Computed values

Q: What does ωB97M-V//r2SCAN+rVV10 give for the reaction O-H* + HfCp2Me2 → O-Hf(C5H5)2Me* + CH4 (first ligand exchange) on alpha-cristobalite SiO2 (101) surface, single silanol coverage 4.9 /nm² (in-plane supercell area 1.63 nm²) (remark: r2SCAN+rVV10 missed its lab check on barriers)?
A: The Ea from the adsorbed state is 0.45 eV, the transition-state energy relative to the separated reactants is -0.34 eV, the reverse reaction barrier relative to the adsorbed product state is 2.43 eV and the overall kinetic barrier for reaction and desorption (largest cumulative climb between any state and a later one) is 0.45 eV.

Task: estimate the HSE06-D3(BJ)//r2SCAN+rVV10 with a ωB97M-V cluster correction result for the etch step (*Si)3Si(CH3) + HCl(g) → (*Si)2SiCl(CH3) + *SiH (HCl breaking the Si-Si back bond) on Si(111), with one CH3 on each top Si atom (1.15 nm² cell) (remark: r2SCAN+rVV10 missed its lab check on barriers).
Answer: Ea (from the adsorbed state) 2.27 eV, transition-state energy relative to the separated reactants 2.14 eV and reverse barrier 1.28 eV

Task: estimate the HSE06-D3(BJ)//r2SCAN+rVV10 result for the etch step (*N)2(*NH)Si(OCH3) + HF(g) + H2O(g) → (*N)2(*NH)SiF + CH3OH(g) + H2O(g) (HF replacing OCH3, with H2O as the proton's relay) on β-Si3N4(0001) with 6.0 NH2 and 6.0 NH per nm² (1.50 nm² cell) (remark: r2SCAN+rVV10 missed its lab check on barriers; a lower path may exist).
Answer: Ea (from the adsorbed state) 1.84 eV, transition-state energy relative to the separated reactants 0.60 eV and activation energy of the reverse reaction starting from the adsorbed products 1.91 eV

Q: What does HSE06-D3(BJ)//r2SCAN+rVV10 with a CCSD(T) cluster correction give for the reaction NH2* → NH* + H* (decomposition of an adsorbed fragment; the group's H moves to a surface Si atom that is two bonds from its site) at two neighbouring atoms of a step's edge (Si-NH2 and bare Si) on H-precovered 4H-SiC(000-1) surface with bilayer steps, bare only where the reaction needs open sites (in-plane supercell area 2.62 nm²) (remark: r2SCAN+rVV10 missed its lab check on barriers)?
A: The forward activation energy is 1.89 eV and the reverse barrier is 0.97 eV.

Q: What does RPBE//r2SCAN+rVV10 give for the reaction SiH3CH3(g) → SiH2CH3* + H* (dissociative adsorption; SiH2CH3 goes to the Ge rest atom and H to the Ge adatom) at an adatom and the nearest rest atom (bare Ge and bare Ge) on clean Ge(111)-2×2 with adatoms (1.66 nm² cell) (remark: r2SCAN+rVV10 missed its lab check on barriers; a lower path may exist)?
A: The Ea from the adsorbed state is 0.99 eV, the transition-state energy relative to the separated reactants is 1.14 eV, the reverse barrier is 1.32 eV and the energetic span of the reaction path (largest rise from any state to a later one) is 1.14 eV.

Q: What does r2SCAN+rVV10 give for the reaction Pt(MeCp)Me3 → C9H15Pt* + H* (dissociative adsorption) on Ru(0001), with a quarter layer of O in hcp hollows (2×2) (1.01 nm² cell) (remark: this method missed its lab check on barriers)?
A: The Ea from the adsorbed state is 0.92 eV, the transition-state energy relative to the separated reactants is -0.35 eV, the reverse barrier is 0.18 eV and the energetic span of the reaction path (largest rise from any state to a later one) is 0.92 eV.

Q: What does rev-vdW-DF2//r2SCAN+rVV10 give for the reaction O-H* + O-HfCl3* → (O)2HfCl2* + HCl (later ligand exchange; following O-H* + HfCl4 → O-HfCl3* + HCl; the grafted Hf is bonded to two O and one OH of the surface) on hydroxylated monoclinic HfO2(-111) surface with terminal and bridging OH densities of 2.3 and 2.3 nm⁻², respectively (in-plane supercell area 1.31 nm²) (remark: r2SCAN+rVV10 missed its lab check on barriers)?
A: The forward activation energy is 1.40 eV, the reverse reaction barrier relative to the adsorbed product state is 0.02 eV and the overall kinetic barrier for reaction and desorption (largest cumulative climb between any state and a later one) is 1.78 eV.

Task: estimate the rev-vdW-DF2//r2SCAN+rVV10 result for the reaction O-H* + B2H6 → O-B2H5* + H2 on amorphous Al2O3 with 7.2 OH per 100 Å² of surface (in-plane cell area 1.11 nm²) (remark: r2SCAN+rVV10 missed its lab check on barriers; a higher saddle may lie on the way; includes a surface proton's move; one patch of a glass that a learned potential made; other bonds change too; the slab has a lower form).
Answer: activation barrier relative to the adsorbed state 0.76 eV

Task: estimate the HSE06-D3(BJ)//r2SCAN+rVV10 result for the reaction CH3* + H* → CH4(g) (recombinative desorption) at the two atoms of one dimer (Ge-CH3 and Ge-H) on otherwise H-terminated Si(001)-(2×1) (in-plane supercell area 2.36 nm²) (remark: r2SCAN+rVV10 missed its lab check on barriers).
Answer: forward activation energy 2.51 eV and reverse reaction barrier relative to the adsorbed product state 1.55 eV

Task: estimate the rev-vdW-DF2//r2SCAN+rVV10 result for the reaction C5H13O2Si* + H2O → C5H14O2Si + OH* at a full inhibitor layer of trimethoxy(propyl)silane (bound by Si(nPr)(OMe)3 → SiC5H13O2* + CH2O* + ½ H2; 2.0 per nm²) on clean Mo(110) (in-plane cell area 1.54 nm²) (remark: r2SCAN+rVV10 missed its lab check on layers' densities and losses; the saddle may be that of another motion).
Answer: activation barrier relative to the adsorbed state 0.58 eV, transition-state energy relative to the separated reactants 0.13 eV and largest step barrier relative to a minimum on the path 1.69 eV

Task: estimate the rev-vdW-DF2//r2SCAN+rVV10 result for the reaction C6H6N* + H* → aniline at a full inhibitor layer of aniline (bound by aniline + OH* → C6H6N* + H2O; 4.2 per nm²) on Cu2O(100) with 5.6×10¹⁴ cm⁻² bridging OH (copper native oxide model) (in-plane cell area 1.43 nm²) (remark: r2SCAN+rVV10 missed its lab check on layers' densities and losses; a higher saddle may lie on the way).
Answer: barrier height 1.34 eV

Task: estimate the RPBE//r2SCAN+rVV10 result for the reaction Hf(NEtMe)4 → Hf(NEtMe)3* + NEtMe* (with further changes of bonds; Hf(NEtMe)4 = tetrakis(ethylmethylamido)hafnium) on clean C54-TiSi2(001) (in-plane cell area 1.57 nm²) (remark: r2SCAN+rVV10 missed its lab check on barriers; includes a rearrangement of the surface; its electronic state is in doubt; other bonds change too; the saddle may be that of another motion; the slab has a lower form).
Answer: activation barrier relative to the adsorbed state 0.49 eV

Q: What does r2SCAN+rVV10 give for the reaction Ta(NMe2)5 → C10H29N5Ta* + H* (by C-H scission; Ta(NMe2)5 = pentakis(dimethylamido)tantalum) on clean Co(0001) (in-plane cell area 0.84 nm²) (remark: this method missed its lab check on barriers; crowded by its periodic images)?
A: The activation barrier relative to the adsorbed state is 0.35 eV and the transition-state energy relative to the separated reactants is -1.06 eV.

Q: What does rev-vdW-DF2//r2SCAN+rVV10 give for the reaction O-H* + Zr(NMe2)4 → O-Zr(NMe2)3* + HNMe2 (Zr(NMe2)4 = tetrakis(dimethylamido)zirconium) on hydroxylated monoclinic ZrO2(-111), with 4.5 bridging OH per nm² (1.33 nm² cell) (remark: r2SCAN+rVV10 missed its lab check on barriers; a lower path may exist; includes a rearrangement of the surface)?
A: The activation barrier relative to the adsorbed state is 0.44 eV.

Task: estimate the rev-vdW-DF2//r2SCAN+rVV10 result for the reaction CH3* + H* → CH4(g) (recombinative desorption) at two bonded surface atoms (Ga-CH3 and N-H) on otherwise unpassivated GaN(11-20) surface (in-plane supercell area 1.14 nm²) (remark: r2SCAN+rVV10 missed its lab check on barriers).
Answer: forward activation energy 2.03 eV and reverse reaction barrier relative to the adsorbed product state 1.41 eV

Q: What does RPBE//r2SCAN+rVV10 give for the reaction Ru(PhEt)(Et-chd) → C16H21Ru* + H* (by C-H scission; Ru(PhEt)(Et-chd) = (1-ethyl-1,4-cyclohexadiene)(ethylbenzene)ruthenium) on clean W(110) (in-plane cell area 1.13 nm²) (remark: r2SCAN+rVV10 missed its lab check on barriers; crowded by its periodic images; the adsorbed molecule has a nearly broken bond)?
A: The activation barrier relative to the adsorbed state is 0.26 eV.

Q: What does HSE06-D3(BJ)//r2SCAN+rVV10 give for the reaction C2H5* → H* + C2H4(g) (β-hydride elimination; the group's β H atom goes to a surface As atom that is bonded to its site) at two bonded surface atoms (Al-C2H5 and bare As) on otherwise clean AlAs(110) (1.36 nm² cell) (remark: not checked against measurements)?
A: The forward activation energy is 1.42 eV, the reverse reaction barrier relative to the adsorbed product state is 0.43 eV and the overall kinetic barrier for reaction and desorption (largest cumulative climb between any state and a later one) is 1.87 eV.

Q: What does rev-vdW-DF2//r2SCAN+rVV10 give for the reaction MoCl5 → MoCl4* + Cl* at a full inhibitor layer of aniline (bound by aniline + OH* → C6H6N* + H2O; 2.7 per nm²) on amorphous TiO2 with 4.1 OH per 100 Å² of surface (in-plane cell area 1.46 nm²) (remark: not checked against measurements; its electronic state is in doubt; one patch of a glass that a learned potential made)?
A: The activation barrier relative to the adsorbed state is 0.38 eV and the ΔEr for forming the adsorbed products from the non-interacting reactants is -1.50 eV.

Q: What does r2SCAN on r2SCAN+rVV10 geometries give for the reaction Ta-O + NH3 → Ta-NH2 + H-O of one molecule with one Ta-O bond in Ta2O5 with an amorphous structure (local geometry of one site selected for a low transition state: Ta–O 2.04 Å, Ta–O–Ta 159°, 6 O nearest neighbours at the attacked Ta, 2 Ta at the leaving O) (remark: barely checked against measurements; a learned potential made the glass; other bonds change too; probably about 0.2 eV too low, to judge by coupled cluster on molecules; the search is unsure in glasses with a metal; the attacked bond doesn't fully break; a higher saddle may lie on the way)?
A: The ETS − E(lowest state of the molecule beside the bond) is 0.75 eV.

Task: estimate the RPBE//r2SCAN+rVV10 result for the reaction PH2* → PH* + H* (decomposition of an adsorbed fragment; the group's H moves to a surface As atom that is three or more bonds from its site, and its P atom bonds to a surface Ga atom that is two bonds from its site) at two bonded surface atoms (Ga-PH2 and As-H) on otherwise unpassivated GaAs(110) surface (in-plane supercell area 1.35 nm²) (remark: r2SCAN+rVV10 missed its lab check on barriers).
Answer: forward activation energy 1.81 eV and reverse barrier 0.47 eV